DFT results

ordered ZnSe0.5Te0.5 in Cm, S replacing Te (STe) (site 2 of 3), site fraction 1/9 by HSE06 → computed widest gap in the density of states around EF 1.866 eV, computed HOMO-LUMO energy gap ΔEHL 1.866 eV [experiment: undoped ZnSe0.5Te0.5 (alloy, F-43m): band gap 2.12 eV]
V4Ni2P3, slab cut parallel to the (010) plane, ~10 Å thick ({10-10} of the parent hexagonal lattice), outermost V replaced by Nb by HSEsol → density of states N(E) averaged over approximately EF ± 0.2 eV 0.460 states/eV per atom